An ordered monolayer of the phosphonic acid C12H27O3P (R-PO(OH)2 → RPO3* + H2, R = dodecyl) on bare Co(0001) (3.81 molecules per nm², 1 per cell) was studied in r2SCAN+rVV10 on rev-vdW-DF2 geometries (remark: not checked against measurements; uncertain by about 0.2 μB), where its adsorption-induced change in the spin magnetic moment of the ferromagnetic slab equals 0.6 μB per molecule.